Relaxed structures from a DFT study of Cu on Ga's site at the Ga core of the 30° Shockley partial in GaSb (F-43m)

They can include metastable forms and reference structures, such as a clean host or a free molecule. Learned potentials proposed many of the starting structures, and made any amorphous part.

The defect in the dipole's cell (CuGa287Sb288), relaxed in r2SCAN:
576
Lattice="23.1983 -21.2788 1.0439 21.9976 21.2788 -0.9209 0 0 17.3492" pbc="T T T"
Sb 13.516 10.178 -0.384
Ga 31.077 11.064 -0.308
Sb 18.607 6.637 -0.193
Sb 26.135 6.621 -0.153
Ga 21.117 7.512 -0.156
Ga 28.63 7.505 -0.211
Sb 21.086 10.167 -0.176
Sb 28.593 10.156 -0.223
Ga 23.593 11.046 -0.169
Ga 16.042 11.052 -0.25
Sb 16.065 13.716 -0.227
Ga 26.091 14.588 -0.167
Sb 23.715 3.083 -0.064
Ga 18.675 3.984 -0.118
Ga 26.209 3.967 -0.088
Sb 23.591 13.703 -0.138
Ga 18.588 14.597 -0.15
Sb 26.118 17.243 -0.092
Sb 18.649 17.256 -0.067
Ga 21.173 18.153 -0.037
Sb 21.351 -0.449 0.086
Ga 16.463 0.449 0.065
Ga 23.843 0.431 0.076
Ga 21.502 -3.1 0.201
Sb 14.019 -0.482 0.152
Ga 14.037 -3.144 0.304
Ga 29.077 -3.093 0.288
Sb 31.695 -7.507 0.442
Ga 11.609 -6.825 0.498
Ga 34.208 -6.551 0.544
Sb 11.627 -4.212 0.506
Sb 34.245 -3.869 0.463
Sb 9.079 -7.583 0.641
Ga 6.606 -3.13 0.768
Ga 36.822 -3.046 0.865
Sb 6.647 -0.452 0.928
Ga 4.21 0.479 1.036
Sb 44.583 -0.459 1.175
Sb 36.964 -0.412 1.175
Ga 42.101 0.44 1.235
Sb 4.565 3.12 1.297
Ga 7.121 3.986 1.37
Sb 7.178 6.647 1.477
Ga 37.306 4.111 1.57
Sb 37.375 6.735 1.635
Ga 9.715 7.496 1.694
Cu 34.874 0.712 1.81
Sb 12.362 3.044 1.832
Sb 34.886 3.171 1.791
Ga 32.372 7.559 1.81
Sb 32.345 10.2 1.833
Ga 12.254 11.093 1.757
Sb 14.812 6.634 1.866
Sb 29.894 6.636 1.948
Sb 17.311 10.174 1.933
Sb 10.366 -0.673 2.001
Ga 14.868 3.975 1.953
Ga 29.954 3.98 2.001
Sb 22.377 6.624 2.022
Ga 17.331 7.516 1.96
Ga 24.878 7.503 2.013
Sb 24.843 10.157 1.996
Ga 27.342 11.036 1.953
Ga 19.827 11.052 1.989
Sb 19.838 13.71 2.02
Sb 27.331 13.688 1.982
Ga 22.349 14.594 2.041
Sb 19.946 3.091 2.074
Sb 27.473 3.083 2.084
Ga 22.448 3.971 2.089
Sb 22.399 17.251 2.123
Ga 24.906 18.15 2.104
Sb 25.152 -0.453 2.236
Ga 27.652 0.429 2.202
Ga 22.763 -17.269 2.335
Sb 17.614 -0.449 2.293
Sb 32.744 -0.4 2.306
Ga 12.735 0.437 2.263
Ga 20.101 0.442 2.251
Sb 20.261 -18.17 2.359
Sb 22.831 -14.613 2.42
Ga 25.341 -13.728 2.436
Ga 22.837 -6.636 2.443
Sb 22.778 -3.983 2.378
Ga 17.756 -3.102 2.398
Ga 25.282 -3.105 2.386
Ga 17.866 -13.684 2.477
Sb 25.366 -11.071 2.471
Sb 17.863 -11.04 2.513
Ga 20.36 -10.164 2.468
Ga 27.881 -10.192 2.521
Sb 20.335 -7.514 2.455
Sb 27.876 -7.534 2.499
Ga 15.315 -6.659 2.533
Sb 15.275 -4.006 2.481
Sb 30.363 -3.992 2.49
Ga 30.39 -6.647 2.582
Ga 10.336 -3.262 2.612
Ga 32.859 -3.029 2.552
Sb 32.94 -11.103 2.689
Ga 12.85 -10.217 2.655
Sb 12.835 -7.576 2.69
Sb 35.469 -7.507 2.745
Ga 7.825 -6.713 2.824
Sb 7.84 -4.07 2.882
Ga 38.001 -6.658 2.975
Sb 38.05 -3.997 3.044
Ga 8.108 0.452 2.987
Ga 40.59 -3.121 3.15
Sb 3.048 -0.461 3.21
Ga 0.575 0.453 3.271
Ga 38.312 0.463 3.31
Sb 40.794 -0.455 3.37
Sb 8.432 3.067 3.525
Sb 38.525 3.123 3.679
Ga 36.117 7.562 3.828
Ga 11 3.882 3.923
Ga 33.62 4.118 3.892
Sb 10.995 6.572 3.895
Sb 33.608 6.743 3.985
Ga 13.516 7.498 4.008
Sb 13.516 10.176 3.954
Ga 31.093 11.059 4.021
Sb 18.601 6.628 4.145
Ga 28.637 7.516 4.119
Sb 28.6 10.167 4.112
Ga 16.039 11.058 4.09
Sb 16.056 13.725 4.113
Sb 16.154 3.089 4.165
Sb 31.196 3.11 4.181
Ga 18.67 3.973 4.222
Ga 26.209 3.969 4.241
Sb 26.143 6.623 4.179
Ga 21.113 7.507 4.181
Sb 21.088 10.164 4.159
Ga 23.595 11.047 4.167
Sb 23.603 13.705 4.196
Ga 18.579 14.599 4.189
Ga 26.107 14.593 4.168
Sb 26.156 17.252 4.241
Ga 31.31 0.448 4.32
Sb 23.718 3.085 4.268
Sb 18.633 17.259 4.272
Ga 21.153 18.152 4.303
Sb 21.398 -0.451 4.406
Sb 28.844 -0.462 4.432
Ga 16.297 0.445 4.432
Ga 23.885 0.434 4.388
Sb 23.997 -18.163 4.497
Ga 19.023 -17.27 4.545
Ga 26.519 -17.264 4.518
Ga 21.513 -3.103 4.535
Sb 13.795 -0.476 4.544
Sb 19.082 -14.61 4.629
Sb 26.592 -14.608 4.609
Ga 21.582 -13.723 4.598
Sb 21.599 -11.065 4.634
Ga 24.106 -10.184 4.636
Sb 24.09 -7.527 4.622
Ga 19.077 -6.643 4.626
Sb 19.021 -3.991 4.564
Sb 26.55 -3.996 4.581
Ga 14.011 -3.125 4.644
Ga 29.063 -3.113 4.62
Ga 29.117 -13.73 4.679
Sb 29.152 -11.068 4.705
Ga 16.605 -10.18 4.694
Sb 16.583 -7.531 4.687
Ga 26.601 -6.652 4.652
Sb 14.118 -11.083 4.79
Ga 31.678 -10.19 4.831
Sb 31.689 -7.516 4.779
Ga 11.547 -6.65 4.844
Sb 34.215 -3.913 4.781
Ga 34.212 -6.593 4.886
Sb 11.524 -3.98 4.858
Sb 9.072 -7.573 4.975
Ga 6.668 -3.144 5.098
Ga 36.767 -3.112 5.21
Sb 6.915 -0.478 5.205
Ga 4.414 0.451 5.327
Sb 44.483 -0.457 5.524
Sb 37.092 -0.449 5.532
Ga 41.998 0.451 5.583
Sb 4.594 3.108 5.623
Ga 7.137 3.978 5.689
Sb 7.19 6.642 5.802
Ga 37.367 4.063 5.897
Ga 34.816 0.711 5.995
Sb 37.36 6.702 5.98
Ga 9.723 7.494 6.025
Sb 34.845 3.305 6.104
Ga 12.256 11.088 6.098
Sb 12.324 3.025 6.189
Sb 14.801 6.617 6.209
Ga 32.358 7.571 6.173
Sb 32.341 10.209 6.181
Ga 14.851 3.951 6.298
Ga 29.929 3.994 6.333
Sb 29.881 6.646 6.29
Ga 17.323 7.504 6.297
Ga 24.881 7.5 6.346
Sb 17.309 10.165 6.266
Sb 24.843 10.153 6.331
Ga 19.826 11.046 6.323
Ga 27.341 11.031 6.292
Sb 19.842 13.705 6.349
Sb 27.327 13.681 6.325
Sb 19.953 3.089 6.409
Sb 27.454 3.085 6.424
Ga 22.453 3.969 6.425
Sb 22.38 6.622 6.356
Ga 22.354 14.593 6.371
Sb 22.408 17.252 6.446
Ga 24.915 18.156 6.425
Ga 20.129 0.441 6.548
Sb 17.648 -0.454 6.564
Sb 25.099 -0.461 6.594
Sb 32.567 -0.461 6.564
Ga 27.577 0.431 6.572
Sb 20.241 -18.166 6.702
Ga 22.752 -17.267 6.675
Sb 22.767 -3.991 6.72
Ga 17.759 -3.107 6.722
Ga 25.269 -3.113 6.727
Sb 22.823 -14.611 6.76
Ga 17.856 -13.705 6.815
Ga 25.334 -13.721 6.776
Sb 25.365 -11.064 6.809
Ga 20.351 -10.176 6.809
Sb 20.326 -7.524 6.799
Sb 27.879 -7.528 6.838
Ga 22.827 -6.645 6.785
Sb 15.278 -4.01 6.801
Sb 30.361 -3.983 6.834
Ga 12.574 0.421 6.764
Sb 17.853 -11.056 6.855
Ga 27.883 -10.188 6.862
Ga 15.321 -6.663 6.858
Ga 30.398 -6.647 6.922
Ga 32.893 -3.105 6.908
Sb 32.942 -11.106 7.027
Ga 12.849 -10.22 6.957
Sb 12.838 -7.581 6.955
Sb 35.47 -7.514 7.094
Ga 10.308 -3.259 7.137
Ga 7.82 -6.725 7.168
Ga 37.996 -6.646 7.318
Sb 7.819 -4.085 7.255
Sb 38.03 -3.976 7.408
Ga 40.578 -3.118 7.491
Sb 3.094 -0.452 7.463
Ga 0.614 0.455 7.534
Ga 7.943 0.479 7.49
Sb 10.294 -0.667 7.748
Sb 40.723 -0.449 7.741
Ga 38.224 0.487 7.852
Sb 8.396 3.09 7.881
Sb 38.505 3.14 8.069
Sb 10.986 6.578 8.238
Ga 36.109 7.569 8.176
Ga 10.979 3.894 8.273
Sb 33.612 6.702 8.322
Ga 13.512 7.497 8.348
Sb 13.518 10.174 8.293
Ga 33.605 4.056 8.354
Ga 16.042 11.054 8.42
Ga 31.076 11.064 8.36
Sb 16.067 13.72 8.441
Sb 16.174 3.086 8.502
Sb 31.157 3.123 8.518
Sb 18.61 6.633 8.479
Sb 26.132 6.621 8.521
Ga 21.12 7.509 8.517
Ga 28.624 7.507 8.468
Sb 21.088 10.164 8.496
Sb 28.592 10.158 8.453
Ga 23.595 11.044 8.504
Sb 23.593 13.701 8.533
Ga 18.591 14.596 8.518
Ga 26.093 14.586 8.505
Sb 23.711 3.082 8.611
Ga 18.678 3.98 8.556
Ga 26.203 3.968 8.59
Sb 26.12 17.242 8.579
Sb 18.652 17.255 8.595
Ga 21.175 18.154 8.629
Sb 28.852 -0.461 8.747
Ga 16.467 0.449 8.74
Ga 23.835 0.429 8.746
Ga 31.313 0.482 8.706
Sb 24.007 -18.164 8.822
Ga 26.529 -17.266 8.84
Sb 14.023 -0.482 8.827
Sb 21.345 -0.452 8.758
Ga 19.017 -17.269 8.894
Sb 26.598 -14.61 8.936
Ga 21.578 -13.726 8.938
Sb 19.005 -3.988 8.904
Sb 26.547 -3.995 8.917
Ga 21.499 -3.104 8.876
Sb 19.075 -14.611 8.974
Ga 29.125 -13.741 9.009
Sb 21.599 -11.069 8.973
Sb 29.155 -11.074 9.041
Ga 16.593 -10.183 9.034
Ga 24.105 -10.185 8.976
Sb 16.566 -7.531 9.028
Sb 24.092 -7.529 8.959
Ga 26.602 -6.652 8.991
Ga 19.062 -6.642 8.966
Ga 14.038 -3.144 8.979
Ga 29.058 -3.112 8.968
Sb 14.095 -11.061 9.127
Sb 31.688 -7.516 9.122
Ga 31.679 -10.192 9.169
Ga 11.609 -6.826 9.173
Ga 34.209 -6.588 9.228
Sb 11.628 -4.213 9.181
Sb 34.229 -3.904 9.154
Sb 9.079 -7.582 9.312
Ga 6.608 -3.13 9.439
Ga 36.777 -3.037 9.587
Sb 6.651 -0.453 9.595
Ga 4.215 0.48 9.7
Sb 44.573 -0.456 9.822
Ga 42.09 0.447 9.877
Sb 36.906 -0.383 10.021
Sb 4.567 3.12 9.968
Ga 7.123 3.986 10.044
Sb 7.18 6.647 10.152
Ga 37.313 4.061 10.285
Sb 37.353 6.698 10.325
Ga 9.717 7.495 10.369
Ga 12.257 11.088 10.435
Sb 12.363 3.043 10.507
Sb 34.829 3.226 10.516
Sb 14.814 6.632 10.542
Ga 32.352 7.581 10.496
Sb 32.338 10.216 10.508
Ga 14.87 3.973 10.628
Sb 29.884 6.638 10.63
Ga 17.333 7.512 10.63
Sb 17.314 10.17 10.601
Ga 27.341 11.037 10.631
Sb 10.366 -0.673 10.675
Ga 29.942 3.984 10.72
Sb 22.377 6.623 10.697
Ga 24.879 7.502 10.691
Sb 24.843 10.156 10.671
Ga 19.829 11.05 10.66
Sb 19.842 13.708 10.689
Sb 27.33 13.689 10.657
Ga 22.352 14.594 10.711
Sb 19.948 3.09 10.751
Sb 27.461 3.086 10.767
Ga 22.45 3.969 10.768
Sb 22.402 17.251 10.79
Ga 24.909 18.15 10.773
Sb 25.118 -0.459 10.919
Sb 32.511 -0.441 10.89
Ga 12.736 0.437 10.938
Ga 20.106 0.442 10.931
Ga 27.601 0.433 10.906
Sb 20.258 -18.168 11.035
Ga 22.763 -17.268 11.006
Sb 17.617 -0.449 10.97
Sb 22.83 -14.613 11.094
Ga 25.342 -13.728 11.11
Sb 25.366 -11.07 11.146
Ga 20.35 -10.177 11.144
Sb 20.328 -7.524 11.131
Ga 22.829 -6.643 11.119
Sb 22.77 -3.99 11.054
Ga 17.757 -3.102 11.073
Ga 25.272 -3.111 11.068
Ga 17.848 -13.707 11.16
Sb 17.852 -11.057 11.19
Ga 27.882 -10.192 11.197
Sb 27.874 -7.533 11.176
Ga 15.315 -6.66 11.208
Sb 15.275 -4.006 11.156
Sb 30.348 -3.988 11.177
Ga 32.857 -3.066 11.242
Ga 12.85 -10.218 11.333
Ga 30.391 -6.648 11.264
Ga 10.335 -3.261 11.286
Sb 32.942 -11.104 11.367
Sb 12.835 -7.576 11.365
Sb 35.478 -7.512 11.429
Ga 34.809 0.711 11.359
Ga 7.823 -6.711 11.496
Ga 38.011 -6.659 11.645
Sb 7.839 -4.069 11.555
Sb 38.068 -3.996 11.724
Ga 8.105 0.451 11.661
Ga 40.615 -3.128 11.821
Sb 3.054 -0.461 11.869
Ga 0.584 0.456 11.92
Sb 40.884 -0.472 12.037
Ga 38.417 0.4 12.108
Sb 8.432 3.066 12.2
Sb 38.54 3.087 12.387
Ga 36.112 7.562 12.519
Ga 10.999 3.881 12.598
Sb 10.995 6.57 12.571
Sb 13.518 10.174 12.632
Ga 33.632 4.173 12.685
Sb 33.591 6.782 12.663
Ga 13.516 7.496 12.684
Ga 31.088 11.068 12.699
Sb 16.155 3.089 12.841
Sb 18.601 6.63 12.82
Ga 28.635 7.515 12.807
Sb 21.087 10.166 12.834
Sb 28.598 10.168 12.79
Ga 16.044 11.048 12.757
Ga 23.594 11.049 12.842
Sb 16.067 13.711 12.778
Ga 26.105 14.595 12.843
Sb 23.719 3.085 12.95
Sb 31.216 3.091 12.864
Ga 18.67 3.974 12.898
Ga 26.211 3.968 12.933
Sb 26.142 6.623 12.86
Ga 21.113 7.509 12.857
Sb 23.601 13.707 12.871
Ga 18.588 14.59 12.861
Sb 18.649 17.247 12.944
Sb 26.152 17.255 12.916
Ga 21.165 18.148 12.973
Sb 21.399 -0.45 13.091
Sb 28.82 -0.456 13.113
Ga 16.298 0.445 13.107
Ga 23.885 0.435 13.085
Ga 31.293 0.411 13.08
Sb 24 -18.161 13.166
Ga 19.022 -17.27 13.225
Ga 26.521 -17.262 13.188
Sb 19.02 -3.991 13.24
Ga 21.512 -3.103 13.214
Sb 13.795 -0.475 13.219
Sb 19.084 -14.612 13.308
Sb 26.596 -14.606 13.282
Ga 21.583 -13.724 13.273
Sb 21.599 -11.066 13.309
Ga 24.105 -10.184 13.312
Sb 24.089 -7.528 13.297
Ga 26.6 -6.652 13.33
Ga 19.077 -6.643 13.301
Sb 26.547 -3.997 13.258
Ga 14.011 -3.124 13.319
Ga 29.055 -3.103 13.313
Ga 29.119 -13.727 13.353
Sb 29.157 -11.063 13.38
Ga 16.605 -10.179 13.371
Sb 16.584 -7.53 13.362
Sb 14.12 -11.083 13.466
Ga 31.683 -10.182 13.506
Sb 31.699 -7.505 13.456
Ga 11.546 -6.646 13.518
Sb 11.523 -3.977 13.532
Sb 34.248 -3.882 13.468
Ga 34.22 -6.568 13.556
Sb 9.069 -7.565 13.65
Ga 6.665 -3.144 13.773
Ga 36.827 -3.081 13.897
Sb 6.908 -0.477 13.879
Ga 34.915 0.703 13.886
Ga 4.405 0.452 14.001
Sb 44.539 -0.463 14.188
Ga 42.077 0.452 14.248
Sb 37.22 -0.462 14.303
Sb 4.591 3.109 14.297
Ga 7.135 3.978 14.363
Sb 7.19 6.642 14.477
Ga 37.353 4.056 14.583
Sb 37.368 6.696 14.659
Ga 9.722 7.496 14.699
Sb 34.88 3.21 14.773
Ga 12.254 11.097 14.77
Sb 12.323 3.025 14.863
Sb 14.8 6.617 14.885
Ga 32.35 7.593 14.859
Sb 17.308 10.167 14.942
Sb 32.337 10.225 14.857
Ga 14.849 3.951 14.973
Ga 29.959 3.973 15.022
Sb 22.379 6.625 15.033
Sb 29.888 6.633 14.968
Ga 17.322 7.506 14.972
Ga 24.88 7.502 15.025
Sb 24.842 10.156 15.008
Ga 19.825 11.047 15
Ga 27.339 11.034 14.969
Sb 19.841 13.705 15.029
Sb 27.324 13.684 15.001
Ga 22.352 14.594 15.048
Sb 19.952 3.092 15.086
Sb 27.472 3.084 15.107
Ga 22.452 3.972 15.103
Sb 22.407 17.252 15.126
Ga 24.914 18.156 15.104
Sb 17.647 -0.453 15.241
Sb 32.778 -0.365 15.176
Ga 20.127 0.443 15.228
Ga 22.759 -17.262 15.348
Sb 25.124 -0.455 15.285
Ga 27.612 0.431 15.286
Sb 20.254 -18.162 15.376
Sb 22.831 -14.607 15.433
Ga 25.34 -13.716 15.449
Sb 22.771 -3.987 15.396
Ga 17.759 -3.105 15.397
Ga 25.273 -3.108 15.407
Ga 12.57 0.421 15.438
Ga 17.857 -13.701 15.492
Sb 17.857 -11.052 15.529
Sb 25.372 -11.058 15.483
Ga 20.354 -10.173 15.484
Ga 27.888 -10.178 15.537
Sb 20.329 -7.52 15.474
Sb 27.891 -7.517 15.511
Ga 15.322 -6.66 15.532
Ga 22.83 -6.641 15.46
Sb 15.278 -4.008 15.475
Sb 30.39 -3.955 15.506
Ga 12.848 -10.213 15.629
Sb 12.838 -7.575 15.627
Ga 30.409 -6.621 15.595
Ga 32.91 -3.009 15.565
Sb 32.943 -11.104 15.7
Sb 35.471 -7.503 15.767
Ga 7.818 -6.723 15.847
Ga 10.306 -3.258 15.811
Sb 7.816 -4.084 15.931
Ga 38.01 -6.672 15.983
Sb 38.066 -4.02 16.067
Sb 3.097 -0.452 16.147
Ga 40.601 -3.127 16.162
Ga 0.618 0.455 16.225
Ga 7.936 0.478 16.167
Sb 10.29 -0.666 16.423
Sb 40.853 -0.467 16.401
Ga 38.398 0.458 16.522
Sb 8.393 3.089 16.556
Sb 38.529 3.13 16.738
Ga 36.111 7.586 16.841
Ga 10.977 3.894 16.947
Sb 10.984 6.579 16.912
Ga 33.669 4.051 17.012
Sb 33.627 6.696 16.973
Ga 13.509 7.5 17.021
Sb 16.172 3.086 17.176
Sb 31.217 3.1 17.191
Sb 28.981 -0.439 17.421
Ga 31.512 0.452 17.411
Sb 24.007 -18.162 17.498
Ga 26.529 -17.266 17.516
Ga 19.02 -17.262 17.566
Sb 19.088 -14.605 17.645
Sb 26.599 -14.609 17.611
Ga 21.586 -13.719 17.611
Sb 21.607 -11.062 17.647
Ga 24.112 -10.178 17.649
Sb 24.101 -7.521 17.633
Ga 19.065 -6.637 17.64
Sb 19.008 -3.984 17.579
Sb 26.565 -3.984 17.589
Ga 29.125 -13.738 17.683
Sb 29.157 -11.071 17.714
Ga 16.597 -10.175 17.706
Sb 16.57 -7.525 17.702
Ga 26.611 -6.641 17.663
Sb 14.098 -11.048 17.797
Ga 31.681 -10.184 17.84
